Computed values

GGA-PBEsol run on Ru solute at the Cu Σ5(210)[001] STGB (fcc), 1.17 solute atoms per nm² (remark: the same calculation in r2SCAN missed its lab check) finished: solute segregation energy from its most stable site in bulk Cu to the most favourable segregation site (negative for exothermic segregation) = -0.07 eV